First-principles data

* dried a-SiO₂ with strained, exposed Si sites and 1.4 free OH/nm², reaction Ge2H6 → Ge2H5* + H* (with the H going to the surface's O, opening one of the surface's Si-O bonds), 1.45 nm² supercell: HSE06-D3(BJ)//r²SCAN+rVV10 (remark: r2SCAN+rVV10 missed its lab check on barriers; one patch of a glass that a learned potential made; the slab has a lower form) activation barrier (from the adsorbed state) 1.39 eV, transition-state energy (relative to the separated reactants) 0.70 eV
* (100) silicon with a 2×1 dimer reconstruction and every dimer atom singly Cl-terminated, etch step Cl2(g) → Cl (on a further Si) + Cl (on a further Si), with the surface's Si-Si parted (the first reaction of Cl2 near the C-Si back bond of (*Si)2CCl2; once the site has reacted with 1 Cl2; C in place of the reacting Si atom), 1.18 nm² surface cell: RPBE//r²SCAN+rVV10 (remark: r2SCAN+rVV10 missed its lab check on barriers; another bond may react more easily; includes the strain of a crowded layer) activation barrier (from the adsorbed state) 1.18 eV, transition-state energy (relative to the separated reactants) 1.30 eV, reverse barrier 1.28 eV, overall barrier (largest rise from any state to a later one) 1.30 eV